First-principles data

zinc-blende ZnS, Mo at the Zn position by HSE06 => distance between Mo and its nearest neighbor S in the +2 charge state 2.31 angstrom, off-centre displacement of the Mo atom at charge +2 0.06 angstrom, distance between Mo and its nearest neighbor S in the +1 charge state 2.36 angstrom, off-centre displacement of the Mo atom at charge +1 0.12 angstrom, distance between Mo and its nearest neighbor S in the -1 charge state 2.45 angstrom, off-centre displacement of the Mo atom at charge -1 0.16 angstrom